Calculated properties

| formula | symmetry | case | theory | remark | result |
|---|---|---|---|---|---|
| TaWCSi | P-1 | under +1.2% of biaxial strain in the (001) plane (on the ordered crystal's own axes) | PBEsol | - | DOS near EF (about ±0.4 eV) 0.411 states/eV per atom |
| RuHfSr2O6 | I4/m, tetragonal | F dopant on an O site (F(O)) (6-fold site), 16.7% F doping | r²SCAN | doubtful | DOS near EF (about ±0.4 eV) 0.144 states/eV per atom; spin polarization near EF -86.69 % |